Computed values

crystal	space group	method	bulk modulus [GPa]
Zr2Co2Ag	P4/mbm	PET-OMat-S (machine-learned potential)	128
WSi	P2₁3, cubic	DFT (r2SCAN)	249